| crystal | system | functional | remark | atomic binding energy to the surface, referenced to the atom in vacuum (positive if bound) [eV] |
|---|---|---|---|---|
| single titanium adatom on the clean (100) surface of germanium with a p(2×2) buckled-dimer reconstruction | reacted surface configurations included | rev-vdW-DF2 | the same calculation in r2SCAN+rVV10 missed its lab check; an atom lies within the surface; it reacts with the surface, and a lower structure may well be missing | 5.64 |
| single Au adatom on bare CoSi2(111), ending in a Si-Co-Si trilayer | unreacted on the surface | RPBE | the same calculation in r2SCAN+rVV10 missed its lab check | 2.91 |
| single magnesium adatom on a bare MgO(100) surface | unreacted on the surface | r2SCAN+rVV10 | this method missed its lab check | 0.55 |
| a single Ru adatom on bare monoclinic WO3(001) | unreacted with the surface | GGA-PBEsol | the same calculation in r2SCAN+rVV10 missed its lab check | 4.39 |
| one Zn adatom on hydroxyl-covered α-Al$_2$O$_3$(0001) with a bridging OH coverage of 15.3 per nm² | unreacted on the surface | GGA-PBEsol | the same calculation in r2SCAN+rVV10 missed its lab check | 0.14 |
| single platinum adatom on a bare NiAl(110) surface | unreacted on the surface | r2SCAN+rVV10 | this method missed its lab check | 5.70 |
| single Fe adatom on the Ta(110) surface | unreacted on the surface | RPBE | the same calculation in r2SCAN+rVV10 missed its lab check | 3.98 |
| single Mg atom adsorbed on monolayer 1T-SnS$_2$ | reacted surface configurations included | GGA-PBEsol | the same calculation in r2SCAN+rVV10 missed its lab check; it reacts with the surface, and a lower structure may well be missing | 2.26 |